nickel orthovanadate (P2<sub>1</sub>/c, no. 14), (100) facet
functional: DFT (r2SCAN)
surface energy γ: 0.51 J m⁻²

La<sub>4</sub>NiN<sub>2</sub> (lanthanum nickel nitride) (Cmcm, no. 63), (023) facet
functional: DFT (r2SCAN)
surface energy γ: 0.71 J m⁻²